DFT results

aqueous [Al(C2H7O7P2)(H2O)4]²⁺, octahedral, singlet, ligand bound by 2 phosphoryl O, protonated at alcohol O and phosphoryl O ×3; ligand, in any protonation state: 1-hydroxyethane-1,1-diphosphonate | B3LYP-D4/C-PCM with 12 explicit outer waters | ⟨r(Al–O_phosphoryl)⟩: 1.887 Å | mean Al–O(H2O) bond length: 1.922 Å | number of H-bonds donated to outer-shell waters: 11 | total number of HBs accepted from the outer solvating waters: 5